## isolated Cu adatom at a close-packed step edge of Ir(100)
r2SCAN+rVV10 results
distance to the nearest Ir atom at the step's foot: 2.52 Å
net Bader charge at the bottom of the step: 0.30 e
Hirshfeld spin moment, absolute value, at the step's foot: 0.00 μB